DFT results

HSE06 predicts that Ba2SrZn2 in P-3m1 has a lowest optical phonon at the zone centre (negative if imaginary) of 59.66 cm⁻¹.

PET-OMat-S (machine-learned potential) gives LaPtAu2 in I4/mmm a lowest optical phonon at the zone centre (negative if imaginary) of 45.67 cm⁻¹.

r2SCAN predicts that NiSbO2 in C2221 has a lowest optical phonon at the zone centre (negative if imaginary) of 64.36 cm⁻¹.

MACE-MPA-0+D3(BJ) (machine-learned potential) gives rhombohedral Sb2Te3 in R-3m (+0.8% uniaxial strain along [1-100]) a lowest optical phonon at the zone centre (negative if imaginary) of 55.95 cm⁻¹.